DFT results

When zirconium lead selenide (Zr5Pb3Se) (P6_3/mcm) is calculated with r2SCAN, the calculated band-gap energy is 0.0 eV. We ran PBEsol on Li3PtTl (R3m) and found that its calculated band-gap energy is 0.0 eV. We ran HSE06 on barium palladium hydride (BaPdH6) (R-3m) and found that its calculated band-gap energy is 3.0 eV. When Mg3ZnSe4 (Pm) is calculated with HSEsol, the calculated band-gap energy is 3.1 eV. When YIr3 intermetallic (Pm-3m) is calculated with PBE, the calculated band-gap energy is 0.0 eV. When YIr3 (R-3m) is measured, the band gap is 0 eV (a metal, no gap). We ran r2SCAN+rVV10 on Sb2S3 (antimony trisulfide) (R-3m) and found that its calculated band-gap energy is 0.5 eV. In the lab, Sb2S3 (orthorhombic) shows a band gap of 1.7 eV (0 K, approximate). We ran r2SCAN+rVV10 on Si(OH)4 (I41/a) and found that its calculated band-gap energy is 6.3 eV. When HfRuAl intermetallic (Pnma) is calculated with r2SCAN, the calculated band-gap energy is 0.0 eV. We ran r2SCAN on CsLi2Mn3Sn3 intermetallic (Cmmm) and found that its calculated band-gap energy is 0.0 eV. When Ba4Ac2GeTe5 (P-3m1) is calculated with HSE06, the calculated band-gap energy is 0.7 eV. When 3R-Lu2CCl2 is calculated with HSE06, the calculated band-gap energy is 1.7 eV. When Cu2Al3SbTe4 (I-4m2) is calculated with r2SCAN, the calculated band-gap energy is 1.0 eV. We ran r2SCAN+rVV10 on CuNi4O5 (C2/m) and found that its calculated band-gap energy is 0.8 eV. We ran PBE on Ce2ScCo6 intermetallic (P-3m1) (no spin) and found that its calculated band-gap energy is 0.0 eV. We ran r2SCAN+U+rVV10 on TiCl3 (C2/c) and found that its calculated band-gap energy is 1.7 eV. We ran HSE06 on RbPbBr3 (rubidium lead bromide) (P-1) and found that its calculated band-gap energy is 3.9 eV. We ran r2SCAN+U on potassium manganese vanadium oxide (KMnVO4) (P-3) and found that its calculated band-gap energy is 3.0 eV. We ran PBE+U on manganese vanadium oxide (MnVO3) (Cc) and found that its calculated band-gap energy is 1.0 eV. We ran PBE on 2H-barium manganite (P6_3/mmc) and found that its calculated band-gap energy is 1.9 eV. When K2SbAs3Te2 (P2_1/m) is calculated with HSE06, the calculated band-gap energy is 1.5 eV. When Rb3OCl (I4/mcm) is calculated with HSE06, the calculated band-gap energy is 1.9 eV. We ran HSE06 on KAgThS3 (Cmcm) and found that its calculated band-gap energy is 3.4 eV. When CsCuBr2 (Cmcm) is calculated with HSE06, the calculated band-gap energy is 3.5 eV. When strontium nickel oxide (Sr8Ni8O23) (P1) is calculated with r2SCAN+U, the calculated band-gap energy is 1.5 eV.